Computed values

monoclinic Nb₁₀SnPb [C2/m, #12], [100] axis strained uniaxially by -2.25% by HSEsol => calculated VBM–CBM gap 0.00 eV
trigonal TiMoSi₃C₅ [P3m1, #156], (0001) plane strained biaxially by +1% by vdW-DF3-opt2 => calculated VBM–CBM gap 0.00 eV
Si3C [P63mc] by DFT-HSE06 => volume 14.7 Å³ per atom
Pd3Ag [Pmm2] by DFT-PBEsol => total EPC strength λ 0.317, electronic mean free path at T = 300 K 6.673 nm
monoclinic SiSSe [Cc, #9] by DFT-PBEsol => highest phonon frequency at q = 0 for the cell used in the calculation 515.1 cm^-1
hexagonal CsAcSe₂ [P6₃/mmc, #194] by DFT-PBEsol => elastic stiffness coefficient c33 50.45 GPa, elastic stiffness coefficient c44 16.70 GPa, polycrystalline Poisson's ratio ν (Hill average) 0.274, longitudinal acoustic velocity (polycrystalline average) 3.066 km/s, transverse sound velocity v_t of the polycrystalline aggregate 1.710 km/s, θ_D from the mean sound velocity 169.7 K
orthorhombic VZr₂CN₂ [Imm2, #44] by DFT-HSE06 => volume 11.1 Å³ per atom
Y5InN6 [P2/m], +2.4% biaxial strain in the (010) plane by PET-OMat-S (machine-learned potential) => volume 15.0 Å³ per atom